Task: estimate the HSE result for Mg_C in 4H-SiC (4H, C k site, neutral charge state, off-site Mg (interstitial–vacancy-like)) (remark: from a small supercell, whose images affect the defect strongly).
Answer: distance from Mg to C (the nearest C among the neighbors of Mg and of its starting site) 2.07 Å, stretching force constant between Mg and C (the nearest C among the neighbors of Mg and of its starting site) 6.8 eV/Å², distance from Mg to C (the 2nd to 3rd nearest C among the neighbors of Mg and of its starting site) 2.11 Å, stretching force constant between Mg and C (the 2nd to 3rd nearest C among the neighbors of Mg and of its starting site) 5.2 eV/Å², distance from Mg to Si (the 2 nearest Si among the neighbors of Mg and of its starting site) 2.25 Å and stretching force constant between Mg and Si (the 2 nearest Si among the neighbors of Mg and of its starting site) 12.6 eV/Å²